Simulation summary

According to EAM (force field), MgZrCo2 (space group Fm-3m, #225) has a volume per atom of 16 Å³ per atom.

At the rev-vdW-DF2 level, Hf4O4TeS3 (space group I4mm, #107) (ordered I4mm structure with 43% unlike-atom pairs) shows a volume per atom of 16 Å³ per atom.

At the r²SCAN level, Ba3GeO (space group Pm-3m, #221) shows a volume per atom of 31 Å³ per atom.

According to r²SCAN, LiNbIrAl (space group P4/nmm, #129) has a volume per atom of 15 Å³ per atom.

At the HSEsol+SOC level, Lu2SiSe (space group R-3m) shows a volume per atom of 23 Å³ per atom.

At the r2SCAN+D4 level, PN2Br5 (space group P1) shows a volume per atom of 32 Å³ per atom.

At the PBEsol level, MnPt5 (space group Amm2, #38) shows a volume per atom of 15 Å³ per atom.

According to r²SCAN, Nb2Ru5Ni (space group Pmmm) has a volume per atom of 14 Å³ per atom.